First-principles data

When an O atom (bonded to 2 In and 1 Ga; 3.43 Å from the defect) at an O vacancy holding one H (charge -1; as H on metal; the missing O was bonded to 2 Ga and 1 Zn; nearest metals In at 2.0 Å, In at 2.1 Å, In at 2.4 Å, Ga at 2.8 Å and Ga at 3.5 Å) in amorphous InGaZnO4 is calculated with LAK on r²SCAN geometries (remark: such values missed their lab check; a learned potential made the glass; it may ionize in a larger cell; metals trap two of the electrons, and in HSE06 such forms are almost never as stable as charge +1), the ¹⁷O QCC (C_Q) is 5.12 MHz.